Simulation summary

compound; symmetry; method; CIE L*; a* coordinate in CIELAB color space; CIE 1976 b* coordinate; metric chroma C*_ab
Mn2 Ni3 Si1; P6_3/mmc; r2SCAN; 79; 5; -2; 5